At the r²SCAN+rVV10 level, monoclinic Ce2PuBr8 (#12) shows an energy above hull of 15 meV/atom, a cohesive energy of 4.28 eV/atom, a density of 5.43 g/cm³ and a formation energy with spin-orbit coupling of -2.048 eV/atom.

At the r2SCAN level, SrPbZn2F8 (I-4) shows a volume of 15 Å³/atom.

At the r²SCAN+rVV10 level, orthorhombic CdBi2 (#58) shows a resistivity times mean free path along worst axis of 22.2 ×10⁻¹⁶ Ω m².

According to r2SCAN, orthorhombic MoGaGe (#43) has a quadrupole coupling size (Ga) of 30.2 MHz, a highest NQR line (Ga) of 15.2 MHz, a field gradient Vzz (Ge) of -8.75 ×10²¹ V/m², a field gradient's asymmetry (Ge) of 0.04, a quadrupole coupling size (Ge) of 41.5 MHz and a highest NQR line (Ge) of 6.91 MHz.

At the r²SCAN+rVV10 level, BaBr3 (P21/m) shows an electrons per atom (filled shells, Ba 5p) of 6.0, a band centre from the Fermi level (filled shells, Ba 5p) of -12.41 eV, an electrons per atom (filled shells, Br 4p) of 5.5 and a band centre from the Fermi level (filled shells, Br 4p) of -2.49 eV.

According to r²SCAN+rVV10, monoclinic C15H18ClNO4S (#4) has a quadrupole coupling size (S) of 45.5 MHz, a highest NQR line (S) of 24.0 MHz, a field gradient Vzz (Cl) of 35.1 ×10²¹ V/m², a field gradient's asymmetry (Cl) of 0.12, a quadrupole coupling size (Cl) of 69.3 MHz and a highest NQR line (Cl) of 34.7 MHz.

At the r2SCAN level, monoclinic KSr2IO6 (#14) shows an electron density of states mass of 0.65 m_e, an effective density of conduction states at 300 K of 1.3e+19 per cm³, a distance to the next conduction band of 0.30 eV, a hole mass of 7.7 m_e, a hole density of states mass of 11 m_e and an effective density of valence states at 300 K of 8.8e+20 per cm³.

According to r2SCAN, orthorhombic Nd3OsO7 (#63) has an elastic constant (C44) of 60.6 GPa, an elastic constant (C55) of 90.8 GPa and an elastic constant (C66) of 79.1 GPa.